| Formula | Symmetry | System | Theory | Remark | Result |
|---|---|---|---|---|---|
| β-ZrSi | - | (100)-oriented surface, film 11.2 angstroms in thickness | r2SCAN meta-GGA | - | average nearest-neighbor distance ⟨dNN⟩ 2.572 angstrom; film thickness t from the outermost nuclear positions 9.719 angstrom; smallest interatomic separation 2.418 angstrom |
| SnGeS2 | P21/c | - | r2SCAN+rVV10 | - | avg. distance from S to its 3 NNs 2.536 angstrom |
| K2HgSeTe | P2_1/m | (100)-oriented surface, film 15.9 angstroms in thickness | r2SCAN meta-GGA | - | surface energy 0.1 J/m^2 |
| D023 ZrAl3 | I4/mmm | (100) surface, 6.0 Å film | PET-OMat-S (machine-learned potential) | - | surface energy 1.6 J/m^2 |
| Si7C3Ge4 | Cm | - | TM | - | DOS within ~0.4 eV of EF 0.092 states/eV per atom |
| Pb5S3Te2 | R-3m | (010) surface, 6.5 Å film | DFT (PBEsol) | - | work function Φ 4.3 eV |
| MgZr4Zn | P4/mmm | Sc substituting for Zr (next to 4 Mg and 8 Zr), 1 in 16 | DFT (PBEsol) | - | lattice parameter a 3.162 angstrom; cell parameter along the c axis 12.65 angstrom; ⟨d⟩ from the doped site to its 12 NNs 3.176 angstrom; volume change per atom 1.301 % |
| InSb-IV | Cmcm | Mn substituting for In (site 2 of 2), 1 in 12 | r2SCAN meta-GGA | doubtful: the cells may differ in a second way, such as a distortion that only some of them made, so their differences needn't come from the stated change | DOS within ~0.4 eV of EF 0.351 states/eV per atom |
| Mg3CdSe4 | P-43m | selenium-site phosphorus, site fraction 1/16 | r2SCAN meta-GGA | - | lattice parameter a 5.986 angstrom; ⟨d⟩ from the doped site to its 4 NNs 2.515 angstrom; volume change per atom -0.295 % |
| ThAsS | P4/nmm | (100)-oriented surface, film 6.0 angstroms in thickness | r2SCAN meta-GGA | - | average nearest-neighbor distance ⟨dNN⟩ 2.797 angstrom; film thickness t from the outermost nuclear positions 3.985 angstrom; smallest interatomic separation 2.752 angstrom |
| Fe6Co3Pt2Ni | P4mm | - | rVV10 | - | DOS within ~0.4 eV of EF 0.949 states/eV per atom; spin polarisation near the Fermi level -48.82 %; maximum atom-resolved spin moment 2.790 μ_B |
| Ba2IrO4 | I4/mmm | neutral O vacancy (next to 1 Ir), 35-atom cell, from the pure elements | mBEEF | doubtful: it includes the strain energy of another functional's geometry | formation energy 3.7 eV |
| FeTa2S6 | C2/m | sheet, thickness 1 layer | SCAN+rVV10 | - | DOS within ~0.2 eV of EF 0.150 states/eV per atom; spin polarisation near the Fermi level -21.36 %; maximum atom-resolved spin moment 2.365 μ_B |
| CaPt2Ga2 | P4/nmm | neutral calcium monovacancy, 30-atom simulation cell | r2SCAN meta-GGA | - | DOS within ~0.4 eV of EF 0.397 states/eV per atom |
| In2Ga2TeSe2S | Pm | - | PET-OMAD-S+D3(BJ) (machine-learned potential) | - | formation energy from the elements -0.4 eV per atom |
| BaScP2O8 | P-3m1 | neutral lithium in an interstitial position, 36-atom cell, μi = μi(pure element) | HSE06 hybrid DFT | doubtful: it includes the strain energy of another functional's geometry | formation energy -5.3 eV |